Simulation summary

DFT (PBEsol) predicts that CaSnO₂S [P4mm] has a lowest zone-centre optic mode frequency (negative when imaginary) of 122.2 cm-1.